DFT results

Calculations on a neutral W_Ni center (site 3 of 3) in hexagonal WNi7 in P-6m2 (24-atom cell) with DFT (r2SCAN) yield a mean outward relaxation of the nearest neighbours around the defect of 0.033 Å and a largest displacement of a host atom of 0.070 Å.
Calculations on a neutral Va_Pt center (site 3 of 4) in tetragonal FePt9Ga2 in P4/mmm (48-atom cell) with DFT (r2SCAN) (remark: not the ground state) yield a mean outward relaxation of the nearest neighbours around the defect of -0.071 Å and a largest displacement of a host atom of 0.100 Å.
With DFT (r2SCAN), we obtain for a neutral Cr_Al center in cubic Cr6AlP in Pm-3 (32-atom cell) a mean outward relaxation of the nearest neighbours around the defect of -0.020 Å and a largest displacement of a host atom of 0.021 Å.
Calculations on a neutral Va_O center in triclinic Sc5O2 in P-1 (28-atom cell) with DFT (r2SCAN) yield a mean outward relaxation of the nearest neighbours around the defect of 0.079 Å and a largest displacement of a host atom of 0.099 Å.
Calculations on a neutral Zr-on-Pd antisite in ZrPd2 in I4/mmm (27-atom cell) with DFT (r2SCAN) yield a mean outward relaxation of the nearest neighbours around the defect of 0.059 Å and a largest displacement of a host atom of 0.370 Å.
Calculations on a neutral Va_Ge center (10-fold site) in hexagonal BaPd6Ge4 in P-6m2 (33-atom cell) with DFT (r2SCAN) yield a mean outward relaxation of the nearest neighbours around the defect of -0.013 Å and a largest displacement of a host atom of 0.250 Å.
Calculations on a neutral Mg_Li center in tetragonal FrLiMgTe2 in I-4m2 (25-atom cell) with DFT (r2SCAN) yield a mean outward relaxation of the nearest neighbours around the defect of -0.020 Å and a largest displacement of a host atom of 0.089 Å.
Calculations on a neutral Va_Fe center (site 1 of 2) in monoclinic Tl2Fe3S4 in C2/m (36-atom cell) with DFT (r2SCAN) yield a mean outward relaxation of the nearest neighbours around the defect of 0.081 Å and a largest displacement of a host atom of 0.318 Å.
Calculations on a neutral Ti_W center in rhombohedral Nb2WTiC4 in R3m (32-atom cell) with DFT (r2SCAN) yield a mean outward relaxation of the nearest neighbours around the defect of -0.005 Å and a largest displacement of a host atom of 0.088 Å.
Calculations on a neutral Gd vacancy (site 2 of 4) in Gd2Ge2O7 in P1 (44-atom cell) with DFT-PBEsol (remark: doubtful) yield a mean outward relaxation of the nearest neighbours around the defect of 0.150 Å and a largest displacement of a host atom of 0.608 Å.
Calculations on a neutral Va_Mo center (site 1 of 7) in orthorhombic Ti3Mo13 in Amm2 (32-atom cell) with DFT (r2SCAN) yield a mean outward relaxation of the nearest neighbours around the defect of -0.029 Å and a largest displacement of a host atom of 0.060 Å.
With DFT (r2SCAN), we obtain for a neutral Se_Hg center in orthorhombic Cd3HgSe2Te2 in Amm2 (32-atom cell) a mean outward relaxation of the nearest neighbours around the defect of 0.033 Å and a largest displacement of a host atom of 0.322 Å.
With DFT (r2SCAN), we obtain for a neutral Mg vacancy in MgTiCu4 in F-43m (24-atom cell) a mean outward relaxation of the nearest neighbours around the defect of -0.067 Å and a largest displacement of a host atom of 0.331 Å.
With DFT (r2SCAN), we obtain for a neutral Va_Nb center in tetragonal TiNbNi2Si4 in P4mm (32-atom cell) a mean outward relaxation of the nearest neighbours around the defect of -0.046 Å and a largest displacement of a host atom of 0.090 Å.
With DFT (r2SCAN), we obtain for a neutral Va_As center (site 2 of 6) in monoclinic InGaAl4As6 in Cm (36-atom cell) a mean outward relaxation of the nearest neighbours around the defect of -0.239 Å and a largest displacement of a host atom of 0.955 Å.
Calculations on a neutral Va_Rb center (site 2 of 2) in hexagonal rubidium magnesium chloride (RbMgCl3) in P63/mmc (40-atom cell) with DFT (r2SCAN) yield a mean outward relaxation of the nearest neighbours around the defect of 0.025 Å and a largest displacement of a host atom of 0.114 Å.
With DFT (r2SCAN), we obtain for a neutral As_Sb center (site 5 of 6) in monoclinic Ga2Al2AsSb3 in Cm (48-atom cell) a mean outward relaxation of the nearest neighbours around the defect of -0.141 Å and a largest displacement of a host atom of 0.167 Å.
Calculations on a neutral Va_Zn center in tetragonal Zr2MnZn in P4/mmm (32-atom cell) with DFT (r2SCAN) yield a mean outward relaxation of the nearest neighbours around the defect of -0.089 Å and a largest displacement of a host atom of 0.090 Å.
Calculations on a neutral S_Sn center (site 3 of 4) in trigonal SnSSe in P3m1 (36-atom cell) with r²SCAN+D3(BJ) yield a mean outward relaxation of the nearest neighbours around the defect of -0.106 Å and a largest displacement of a host atom of 0.115 Å.
With DFT (r2SCAN), we obtain for a neutral Va_Ta center in hexagonal TaV2 in P63/mmc (36-atom cell) a mean outward relaxation of the nearest neighbours around the defect of 0.028 Å and a largest displacement of a host atom of 0.087 Å.
Calculations on a neutral Au_Hf center in tetragonal HfZrAu2 in P4mm (32-atom cell) with DFT (r2SCAN) yield a mean outward relaxation of the nearest neighbours around the defect of 0.001 Å and a largest displacement of a host atom of 0.060 Å.
Calculations on a neutral Va_N center (site 4 of 5) in monoclinic In4AlN5 in Cm (30-atom cell) with DFT (r2SCAN) yield a mean outward relaxation of the nearest neighbours around the defect of -0.077 Å and a largest displacement of a host atom of 0.097 Å.
With DFT (r2SCAN), we obtain for a neutral Sn-on-Ge antisite (next to 4 Si) in SnSi5Ge6 in P2 (24-atom cell) a mean outward relaxation of the nearest neighbours around the defect of 0.119 Å and a largest displacement of a host atom of 0.128 Å.
With DFT (r2SCAN), we obtain for a neutral Ti vacancy in ZrTi2N3 in I4/mmm (30-atom cell) a mean outward relaxation of the nearest neighbours around the defect of 0.099 Å and a largest displacement of a host atom of 0.167 Å.
Calculations on a neutral Ca_Zn center in orthorhombic BaCa2ZnSe4 in Cmcm (32-atom cell) with DFT (r2SCAN) yield a mean outward relaxation of the nearest neighbours around the defect of 0.204 Å and a largest displacement of a host atom of 0.300 Å.
With DFT (r2SCAN), we obtain for a neutral Zn vacancy (site 2 of 2) in ScZn2SbO6 in R3 (40-atom cell) a mean outward relaxation of the nearest neighbours around the defect of 0.175 Å and a largest displacement of a host atom of 0.201 Å.
With DFT (r2SCAN), we obtain for a neutral Au_Sn center (site 3 of 3) in trigonal Ni2Au3CuSn6 in P-3m1 (36-atom cell) a mean outward relaxation of the nearest neighbours around the defect of 0.012 Å and a largest displacement of a host atom of 0.076 Å.
Calculations on a neutral Mo_Nb center (next to 4 Mo and 4 Nb) in cubic Nb2VMo in F-43m (32-atom cell) with DFT (r2SCAN) yield a mean outward relaxation of the nearest neighbours around the defect of -0.034 Å and a largest displacement of a host atom of 0.036 Å.
Calculations on a neutral Va_Bi center in tetragonal MgAu2Bi in P4/mmm (32-atom cell) with DFT (r2SCAN) yield a mean outward relaxation of the nearest neighbours around the defect of -0.133 Å and a largest displacement of a host atom of 0.428 Å.
With DFT (r2SCAN), we obtain for a neutral Va_Al center (site 3 of 5) in triclinic Ag3Al5 in P1 (32-atom cell) a mean outward relaxation of the nearest neighbours around the defect of -0.025 Å and a largest displacement of a host atom of 0.062 Å.
With DFT (r2SCAN), we obtain for a neutral Ge_Si center (next to 5 Pt, 2 Si and 1 Ti) in monoclinic TiPt3Si3Ge in Pm (32-atom cell) a mean outward relaxation of the nearest neighbours around the defect of 0.052 Å and a largest displacement of a host atom of 0.101 Å.
Calculations on a neutral Va_N center in cubic Mg2Sc6N in Fm-3m (36-atom cell) with DFT (r2SCAN) yield a mean outward relaxation of the nearest neighbours around the defect of 0.068 Å and a largest displacement of a host atom of 0.068 Å.